Compound & Space group & Functional & Result \\
\hline
Ba₂Sr(BO₃)₂ & C2/m, #12 & r2SCAN+U ΔSCF, scaled to measurement & energy of Eu²⁺'s lowest 4f-5d absorption 2.19 eV \\
β-dicalcium silicate & - & r2SCAN+U ΔSCF, scaled to measurement & energy of Eu²⁺'s lowest 4f-5d absorption 2.58 eV; energy of Eu²⁺'s 5d-4f emission 1.66 eV \\